PET-OMAD-S (machine-learned potential) predicts that the silver palladium indium antimonide Ag4Pd2InSb [Immm, #71] (remark: doubtful: the cell and its end members may not have kept one structure) has an Ag6InSb–Pd6InSb mixing energy (I4/mmm endmembers as reference) of -38.55 meV/atom.